Calculated properties

Compound	Space group	Case	Method	Remark	Result
TiSnTaS6	P3m1	+2% biaxial strain in the (0001) plane, other dimensions held	r2SCAN+D3(BJ)	-	calculated electronic band gap 0.00 eV
hexagonal GeSiO4	P63, hexagonal	+3% uniaxial strain along [0001]	rigid-ion Morse (force field)	doubtful	strain energy 8.443 meV per atom; uniaxial stress σ (positive in tension) 4.840 GPa